Calculated properties

At the GGA-PBEsol level, tetragonal LiTaN2 in I-42d shows a ΔHf of -1.03 eV atom⁻¹.
According to LDA, BaCuZnIn in R3m (remark: doubtful: it includes the strain energy of another functional's geometry) has a ΔHf of -0.17 eV atom⁻¹.
At the r2SCAN+SOC level, tetragonal NbV5Ir2 in P-4m2 shows a ΔHf of -0.52 eV atom⁻¹.
According to PET-OMat-S (machine-learned potential), Sc2LaSi6 in P6/mmm has a ΔHf of -0.43 eV atom⁻¹.